Simulation summary

AlZnCo2Pd2Ti2 [P-4m2, No. 115] | SevenNet-0 (machine-learned potential) (remark: without LO-TO splitting) | highest zone-center phonon 285 cm⁻¹
Zr-Al compound Zr2Al3 [Fdd2, No. 43], -1% biaxial strain in the (001) plane | r²SCAN | reflectance at 589 nm 50.95 % | refractive index at 589 nm 3.393 | extinction coefficient at 589 nm 2.894 | refractive index at 193 nm 1.730 | extinction coefficient at 193 nm 2.711
niobium tungsten tantalum telluride NbWTa2Te8 [Pmm2, No. 25] | OFR2 (remark: doubtful: it includes the strain energy of another functional's geometry) | formation energy -0.3 eV per atom
Al3Te2Se2 [C2/m] | GGA-PBEsol | volume 23 Å³ per atom
indium lead antimonide InPbSb [P63mc, No. 186] | LDA | density of states within about 0.2 eV of the Fermi level 0.407 states/eV per atom
ordered CdS0.25Se0.25Te0.5 [P-4m2, No. 115] | LMBJ | calculated band gap 1.7 eV
C7F9N [Fdd2, No. 43] | r²SCAN+D4 | volume 12 Å³ per atom
Nb-Ta-Co-Cu compound NbTa3Co7Cu [P3m1, No. 156], +4.5% shear strain between [1-100] and [0001] | GGA-PBEsol | magnetic moment 0.2 μB per atom
K2Au2HfTe4 [C222] | LAK | calculated smallest direct gap 1.146 eV
ruthenium palladium phosphide RuPdP [F-43m, No. 216] | PET-OMat-S (machine-learned potential) | volume 15 Å³ per atom
Au-Ag compound Au4Ag5 [I4/mmm, No. 139] | GGA-PBEsol | formation energy 0.0 eV per atom
In2TaNbO8 [P2], +2.4% biaxial strain in the (010) plane | GGA-PBEsol | calculated smallest direct gap 3.296 eV
ordered Ga0.375Al0.625As [Cm, No. 8], +0.75% uniaxial strain along [001] | HSE06@PBE | calculated band gap 1.8 eV
Co-Cu-In compound CoCu4In7 [Cmm2, No. 35] | MACE-MPA-0 (machine-learned potential) | volume 19 Å³ per atom
zirconium tungsten chromium nitride ZrW3CrN5 [R3m, No. 160] | PBEsol+DMFT | largest lasting moment of a d shell in the paramagnet 2.779 μB | largest instantaneous moment of a d shell 3.026 μB
TiSn2S4Se2 [Cm] | MGGAC | hole mass (harmonic mean over directions) 0.474 m_e